Computed values

Crystal	Symmetry	System	Theory	Remark	Isotropic ¹⁷O hyperfine coupling a [MHz]	Axial ¹⁷O hyperfine coupling b (A∥ = a + 2b) [MHz]	Quadrupole coupling eQVzz/h of ¹⁷O [MHz]	Net spin on the atom (in its Voronoi cell) [electrons]
m-ZrO$_{2}$	-	vanadium-on-zirconium substitution, charge 0, spin 1/2, about C1 symmetry, nucleus: O with 1 V at 1.87 Å and 2 Zr at 2.09 to 2.18 Å, 1.87 Å from the atom with the most spin	DD-PBE0 on HSE06 geometries	-	4.11	-6.34	-2.36	0.015
Hf1 O2	Pca2$_{1}$	$\mathrm{C_{O}}$–$\mathrm{Ti_{Hf}}$, charge +1, spin 1/2, on the O site with 3 Hf at a mean 2.10 Å, about C1 symmetry, nucleus: O with 2 Hf at 2.03 to 2.08 Å and 1 Ti at 2.17 Å, 2.78 Å from the atom with the most spin	DD-PBE0 on HSE06 geometries	this charge is never the stable one; the electron may be partly the host's own	-7.17	-3.41	-1.80	0.023